Calculated properties

amorphous HfO2 with 6.7 OH groups/nm², O atom (bonded to H and Si, and to Hf of the surface; donating an H bond to O) of intact adsorbed SiMe3(OH), adsorbed at a surface density of 0.84 × 10¹⁴ per cm² | r²SCAN ΔSCF on r²SCAN+rVV10 geometries (remark: its lab check passed, but had no case like this; one small patch, and a learned potential made the glass) | BE(O 1s) relative to E_vac of the surface prior to adsorption (single-line experimental calibration): 536.89 eV | binding energy offset of the oxygen 1s photoemission peak from the substrate's own peak: 2.54 eV | O 1s CLS in the initial-state approximation, relative to the substrate peak: 1.26 eV | final-state (screening) contribution to the O 1s binding energy shift from the substrate line: 1.28 eV